Computed values

m-ZrO2, Ca_Zr–Cl_O complex, charge -2, spin 1/2, on the O site with 3 Zr at a mean 2.09 Å, about C1 symmetry, nucleus: Zr with 7 O at 2.06 to 2.29 Å, 5.56 Å from the atom with the most spin; PBEsol on HSE06 geometries (remark: hardly checked against measurements for such a metal; the orbital term is left out, and may be large; the isotropic part lacks core polarization); Zr-91 spin-dipolar hyperfine constant A_dip (A∥ = A_iso + 2A_dip) 0.48 MHz
ZrSiO4 (I41/amd), Al on Si's site next to a vacancy of O, charge +2, spin 1/2, about C1 symmetry, nucleus: Zr with 8 O at 2.10 to 2.28 Å, 2.24 Å from the atom with the most spin; DD-PBE0 on HSE06 geometries (remark: the isotropic part lacks core polarization); Zr-91 spin-dipolar hyperfine constant A_dip (A∥ = A_iso + 2A_dip) 0.26 MHz
HfZrO4 (Pc), C_O–C_O complex, polar orthorhombic phase, Hf and Zr in alternate (001) planes, charge -1, spin 1/2, on the O site with 2 Hf and 2 Zr at a mean 2.19 Å and the O site with 2 Hf and 2 Zr at a mean 2.19 Å, about C1 symmetry, nucleus: Zr with 6 O at 2.04 to 2.76 Å and 2 C at 2.17 to 2.21 Å, 2.21 Å from the atom with the most spin; HSE06 hybrid DFT (remark: hardly checked against measurements for such a metal; this charge is never the stable one; the isotropic part lacks core polarization); Zr-91 spin-dipolar hyperfine constant A_dip (A∥ = A_iso + 2A_dip) 1.03 MHz